Calculated properties

formula	symmetry	method	lowest zone-center optical phonon frequency (negative if imaginary) [cm^-1]
CdHg3Te4	R3m	Stillinger-Weber (force field)	27.26